DFT results

HSE06 hybrid DFT predicts that Al5 As5 Ga3 Sb3 in Cm (remark: doubtful: it includes the strain energy of another functional's geometry) has an enthalpy of mixing ΔH_mix from the Cm end members Ga3Al5Sb8 and Ga3Al5As8 of 34.91 meV per atom.